{"compound": "OH-terminated SiO2(101) (α-cristobalite, single silanols, 4.9 OH nm⁻²)", "system": "etch step (*O)SiCl3 + Cl2(g) → *OCl + SiCl4(g) (Cl2 breaking the last Si-O back bond; once the site has reacted with 2 HCl), 1.63 nm² cell", "method": "rev-vdW-DF2//r²SCAN+rVV10", "remark": "r2SCAN+rVV10 missed its lab check on barriers; a lower path may exist", "E_act (adsorbed reactants → TS) [eV]": 2.48, "E(TS) − E(separated reactants) [eV]": 2.20, "Ea,rev (from adsorbed products) [eV]": 1.18, "effective activation energy Ea,eff (largest rise from any state to any subsequent state, desorption included) [eV]": 2.48}
{"compound": "otherwise unpassivated Ge(001)-(2×1)", "system": "reaction Si2H5* → SiH2* + SiH3* (decomposition of an adsorbed fragment; the group's SiH3 moves to a surface Ge atom that is three or more bonds from its site, and its Si atom bonds to a surface Ge atom that is two bonds from its site) at the two atoms of one dimer (Ge-Si2H5 and Ge-H), 2.56 nm² cell", "method": "RPBE//r²SCAN+rVV10", "remark": "r2SCAN+rVV10 missed its lab check on barriers; a higher saddle may lie on the way; a lower path may exist; a state with two lone dangling bonds may have a lower, spin-polarized form; other bonds change too; the reference surface relaxed to a lower form", "activation energy barrier (Ea) [eV]": 2.24, "reverse barrier [eV]": 1.77}
{"compound": "H-covered Si(110) surface, apart from the reacting sites", "system": "reaction F* + H* → HF(g) (recombinative desorption) at two top atoms that face each other across a trough (Si-F and Si-H), 1.25 nm² cell", "method": "r²SCAN+rVV10", "remark": "this method missed its lab check on barriers; a spin crossing wasn't calculated; no saddle was found", "activation energy barrier (Ea) [eV]": 3.31, "Ea,overall incl. desorption (largest energy increase from any state to a later one) [eV]": 3.31}
{"compound": "β-phase Si3N4(0001) at coverages of 6.0 NH2 nm⁻² and 6.0 NH nm⁻²", "system": "reaction N-H* + As(NMe2)3 → N-As(NMe2)2* + HNMe2 (first ligand exchange), 1.50 nm² cell", "method": "HSE06-D3(BJ)//r²SCAN+rVV10", "remark": "r2SCAN+rVV10 missed its lab check on barriers", "E_act (adsorbed reactants → TS) [eV]": 1.39, "ΔE‡ relative to separated reactants [eV]": 0.67, "activation barrier for the reverse reaction, starting from the adsorbed products [eV]": 0.10}